Crystal	Symmetry	Functional	Lowest zone-center optical phonon frequency (negative if imaginary) [cm^-1]
orthorhombic La<sub>3</sub>Y<sub>3</sub>Zn<sub>3</sub>Mg<sub>2</sub>Al	Imm2, no. 44	r²SCAN	44.45